Simulation summary

Compound & Space group & Case & Functional & Remark & Result \\
\hline
aniline adsorbed on amorphous SiO2 with 4.1 Si-CH3 per nm² & - & coverage 0.69 per nm², intact & rev-vdW-DF2//r2SCAN+rVV10 & not checked against measurements; one small patch, and a learned potential made the glass & adsorption energy (negative if bound) -0.76 eV \\
cubic gallium arsenide (GaAs) & #216 & As primary knock-on atom (PKA), 24.8 eV transferred to an atom coordinated to 4 Ga, single event, 144 atoms per cell, 0 K, initial momentum along [-0.08 -1 -0.75], 33° off the direction to a bonded atom, As lying 4.0 Å downrange at a lateral offset of 0.6 Å & r2SCAN molecular dynamics & - & distance of the struck atom from its site (at 5.55 fs) 0.44 Å; distance of the struck atom from its site (at 8.46 fs) 0.66 Å; distance of the struck atom from its site (at 13.12 fs) 0.99 Å; distance of the struck atom from its site (at 18.35 fs) 1.32 Å; distance of the struck atom from its site (at 27.89 fs) 1.84 Å; distance of the struck atom from its site (at 40.5 fs) 2.45 Å \\
gas-phase Ir(CH$_{2}$CHCH$_{2}$)(CO)$_{3}$ + SiH$_{2}$Cl$_{2}$ → Ir(CH$_{2}$CHCH$_{2}$)(SiH$_{2}$Cl)Cl(CO)$_{3}$ oxidative addition transition state & - & singlet pathway & ωB97X-D3(BJ) & - & Si-Cl distance (breaking bond) 2.19 Å; Si-Cl Mayer bond order (breaking bond) 0.89; Ir-Si distance (forming bond) 2.70 Å; Ir-Si Mayer bond order (forming bond) 0.34; Ir-Cl distance (forming bond) 2.50 Å; Ir-Cl Mayer bond order (forming bond) 0.32 \\
H_O (one H on an O site) in amorphous In-Ga-Zn oxide with In:Ga:Zn = 1:4:1 & - & mean over 6 sites with 3 Ga around the site, Fermi level at the conduction band minimum, against ½O2 and ½H2 & HSE06 & a learned potential made the glass; not checked against measurements; some of its traps are shallow in r2SCAN, and may ionise in a larger cell & formation energy (charge -1) 4.55 eV \\